First-principles data

- BiI in P63/mmc: PET-OMat-S (machine-learned potential) (remark: doubtful: it includes the strain energy of another functional's geometry) energy relative to the C2/m (form 1) structure 683.3 meV/atom
- AuSe in Fm-3m: r2SCAN+rVV10 (remark: doubtful: it includes the strain energy of another functional's geometry) energy relative to the C2/m (form 1) structure 140.4 meV/atom